DFT results

HSE06 predicts that ordered BaCaHgAs₀.₅P₀.₅Bi in Cm, No. 8 has a theoretical direct band gap of 0.283 eV.
HSE06 predicts that La₂O₁₂Pb₂W₂Zn in R3̄, No. 148 has a theoretical direct band gap of 4.138 eV.
HSE06 predicts that ordered Cs₀.₅Na₀.₅BiTi₂O₆ in Amm2, No. 38 (-0.5% (001) biaxial strain) has a theoretical direct band gap of 4.198 eV, an E_strain of 0.482 meV per atom and a direction-averaged in-plane stress σip (positive for tension) of -0.937 GPa.
PBEsol+D3 predicts that Cl₄Cu₂Mg in Aem2, No. 39 has a theoretical direct band gap of 1.193 eV.
HSE06 gives ordered LaAs₀.₈P₀.₂ in R3̄m, No. 166 (remark: doubtful: the gap is so narrow that the bands may be crossed or inverted) a theoretical direct band gap of 0.544 eV.
PBE0 predicts that Ba4Bi2S in I4/mmm (at 4.5 GPa) has a theoretical direct band gap of 1.615 eV.
HSE06+D3(BJ) predicts that C7H9NO2S in P1 (+1.5% biaxial strain in the (100) plane, other dimensions held) has a theoretical direct band gap of 5.189 eV.
optB86b-vdW gives CoH₆KZn in P312, No. 149 a theoretical direct band gap of 1.808 eV.
HSE06+D3(BJ) gives GaSeBr7 in Pc a theoretical direct band gap of 3.193 eV.
DD-RSH-CAM predicts that KSrBi in P4/nmm has a theoretical direct band gap of 1.367 eV and a median energy of optical transitions of 3.541 eV.
TASK gives AsF₅Fr₂O in I4mm, No. 107 (under 6 GPa) a theoretical direct band gap of 5.274 eV.
DSH predicts that ordered Cd₀.₂₅Hg₀.₂₅Zn₀.₅S in I4̄2m, No. 121 has a theoretical direct band gap of 2.313 eV.
r2SCAN+D3(BJ) gives cinnabar-type HgO (uniaxially strained by -1% along [112̄0]) a theoretical direct band gap of 1.539 eV.
DD-r2SCANH predicts that scheelite-type O₄SiZr (under 12 GPa) has a theoretical direct band gap of 7.176 eV and a median energy of optical transitions of 12.83 eV.
QSGW gives KYHfTiO6 in F-43m (on the lattice of KLaHfTiO6) a theoretical direct band gap of 4.808 eV.
HSEsol predicts that As₄Cu₂Sr₃Zn₂ in P3̄m1, No. 164 has a theoretical direct band gap of 0.469 eV.